First-principles data

Formula  Space group  Method  Result
Sr2Pd5Ga4  Fmmm  r²SCAN  C44 36.4 GPa; C55 51.8 GPa; C66 27.8 GPa
K4Mo5O15(SeO3)2·2H2O  C2  r²SCAN  effective mass of conduction electrons along a direction inclined 19° to the reciprocal lattice vector a* 28 m₀; effective electron mass at 19° to the c direction 44 m₀
C4H20B6N2O14  P-1  r2SCAN+rVV10  Vzz at the N nucleus -3.58 ×10²¹ V/m²; nitrogen electric field gradient (EFG) asymmetry parameter 0.93; N quadrupolar coupling constant CQ (absolute value) 1.77 MHz; max. NQR freq. (N) 1.74 MHz
LaPd2B2C  I4/mmm  r²SCAN  ΔEf -0.58 eV atom⁻¹